Computed values

Task: estimate the optPBE-vdW result for Ba2CuWO6 in I4/mmm (remark: doubtful: the moment doesn't fit the electron count, so bands are partly filled on this k-mesh).
Answer: largest spin moment on one atom 0.582 μB

Q: What does GGA-PBEsol give for Ti substituting for Co in Mn2CoGa in F-43m (12.5% Ti) (remark: doubtful)?
A: The density of states within about 0.4 eV of the Fermi level is 0.684 states/eV per atom, the spin polarisation near the Fermi level is 34.45 %, the net spin moment of the cell is 12.4 μB and the largest spin moment on one atom is 2.593 μB.

Task: estimate the r²SCAN result for neutral interstitial Cu in Sc5Cu2 in C2/c, monoclinic (28-atom cell, Cu-rich growth conditions).
Answer: formation energy 0.08 eV

Task: estimate the HSE result for Pd substituting for Ni (next to 6 Al and 6 Ni) in Ni5Al3 in Cmmm (1 in 20).
Answer: density of states within about 0.4 eV of the Fermi level 0.293 states/eV per atom